{"compound": "monoclinic C3TiW2Zr", "space_group": "Cm", "method": "DFT (PBEsol)", "atomic volume [A^3/atom]": 11.9}